At the transition-state theory on rev-vdW-DF2//r2SCAN+rVV10 (no better than guessing on published processes) level, the initial uptake of (cyclopentadienyl)tris(dimethylamido)hafnium with no inhibitor on bare TiSi2(001) (C54 phase) vs OH-terminated amorphous SiO2 (4.1 groups/nm²) (precursor at 10 Pa) (remark: this method missed its lab check on sticking probabilities; first steps on ideal surfaces, not a film's selectivity; one patch of a glass that a learned potential made; the slab has a lower form; this approach missed its lab check on selectivity; uptake on TiSi2(001) may be too high) shows a log₁₀(r(TiSi2(001))/r(SiO2)), T = 150 °C of 0.0 and a log₁₀(r(TiSi2(001))/r(SiO2)), T = 250 °C of -0.1.